Calculated properties

gas-phase dissociative electron attachment e⁻ + Cr(CO)4(NCMe) → Cr(CO)3(NCMe)⁻ + CO, NCMe: acetonitrile by PBE0-D3(BJ)//ωB97X-D3(BJ) (remark: not checked against measurements; the double hybrid and the other functionals disagree) => thermochemical threshold energy at 0 K -0.31 eV
gas-phase dissociative ionization e⁻ + Nb(SiMe3)F4 → NbF4⁺ + SiMe3 + 2 e⁻ by PBE0-D3(BJ)//ωB97X-D3(BJ) (remark: not checked against measurements) => thermochemical threshold energy at 0 K 10.14 eV
the gas-phase dissociative ionization e⁻ + MgPh2 → MgPh⁺ + Ph + 2 e⁻ by B2GP-PLYP-D3(BJ)//ωB97X-D3(BJ) (remark: not checked against measurements) => thermochemical threshold energy at 0 K 9.66 eV
gas-phase dissociative electron attachment e⁻ + MnCp(NH2) → MnCp⁻ + NH2 by CCSD(T)//ωB97X-D3(BJ) (remark: not checked against measurements) => thermochemical threshold energy at 0 K 2.67 eV
gas-phase dissociative electron attachment e⁻ + PdCl2(cod) → PdCl(cod) + Cl⁻, cod: 1,5-cyclooctadiene by ωB97M-V//ωB97X-D3(BJ) (remark: not checked against measurements) => thermochemical threshold energy at 0 K -0.77 eV
gas-phase dissociative electron attachment e⁻ + AsMe2(NEt2) → AsMe(NEt2)⁻ + CH3 by ωB97M-V//ωB97X-D3(BJ) (remark: not checked against measurements) => thermochemical threshold energy at 0 K 1.88 eV
gas-phase ion-pair formation e⁻ + Ti(NMe2)3(SMe) → Ti(NMe2)2(SMe)⁻ + NMe2⁺ (rearranged) + e⁻ by PBE0-D3(BJ)//ωB97X-D3(BJ) (remark: not checked against measurements) => thermochemical threshold energy at 0 K 8.62 eV
gas-phase ion-pair formation e⁻ + InCp3 → InCp2⁺ (rearranged) + Cp⁻ + e⁻ by B2GP-PLYP-D3(BJ)//ωB97X-D3(BJ) (remark: not checked against measurements) => thermochemical threshold energy at 0 K 6.58 eV
gas-phase ion-pair formation e⁻ + TaCl3(OiPr)2 → TaCl2(OiPr)2⁺ + Cl⁻ + e⁻ by ωB97M-V//ωB97X-D3(BJ) (remark: not checked against measurements) => thermochemical threshold energy at 0 K 6.13 eV
the gas-phase dissociative electron attachment e⁻ + RhCp(vtms) → Rh(vtms) + Cp⁻, vtms: vinyltrimethylsilane by B2GP-PLYP-D3(BJ)//ωB97X-D3(BJ) (remark: not checked against measurements) => thermochemical threshold energy at 0 K 2.07 eV
gas-phase dissociative electron attachment e⁻ + NiMe2(cod) → NiMe(cod) + CH3⁻, cod: 1,5-cyclooctadiene by ωB97M-V//ωB97X-D3(BJ) (remark: not checked against measurements) => thermochemical threshold energy at 0 K 1.68 eV
gas-phase dissociative ionization e⁻ + ZrH(iPr)3 → ZrH(iPr)2⁺ (rearranged) + iPr + 2 e⁻ by PBE0-D3(BJ)//ωB97X-D3(BJ) (remark: not checked against measurements) => thermochemical threshold energy at 0 K 7.80 eV